Calculated properties

| Crystal | Space group | Case | Functional | Change of the net moment by a vacancy [μB] |
|---|---|---|---|---|
| AgY3S | #62 | neutral silver vacancy | r²SCAN | 0.00 |
| chalcopyrite copper gallium ditelluride | - | neutral tellurium vacancy | r²SCAN | 0.00 |
| wolframite-type magnesium wolframate | #13 | neutral oxygen vacancy | r²SCAN | 0.00 |
| Zr6ScN8 | #225 | neutral nitrogen vacancy | r²SCAN | 0.00 |
| Zr5CN4 | #166 | neutral nitrogen vacancy | r²SCAN | 0.00 |
| Zn3SeS2 | P3m1 | neutral Zn vacancy | r2SCAN+rVV10 | 0.41 |
| IrSc2O6 | #150 | neutral oxygen vacancy | r²SCAN | 0.11 |
| AlSrSiN3 | #4 | neutral nitrogen vacancy | r²SCAN | 1 |